Calculated properties

Within r2SCAN+rVV10, P63mc CdSe(11-20) on P21/c TaON(100) is found to have a work of separation of 0.815 J/m2, a smallest cross-interface atomic separation of 2.25 Å and an interface dipole potential step ΔV of -0.426 eV. R32 Ni3Se2(10-11) on I4mm Pb2ZrTiO6(110) [perovskite (100)] was studied in r2SCAN+rVV10, where its smallest cross-interface atomic separation equals 2.05 Å and its interface dipole potential step ΔV equals 1.17 eV. Within r2SCAN+rVV10, an Al(111) coating on olivine-structured BeAl₂O₄(100) (remark: this method failed a lab check: a work of adhesion's change between two substrates) is found to have a work of separation of 1.35 J/m2, a min(W_sep, 2γ_metal) of 1.35 J/m2 and a contact angle θ of 71.7 °. Within r2SCAN+rVV10, a Re(101̄1)/AlGa₃N₄(010) [wurtzite (11-20)] stack is found to have a smallest cross-interface atomic separation of 1.93 Å and an interface dipole potential step ΔV of 0.783 eV.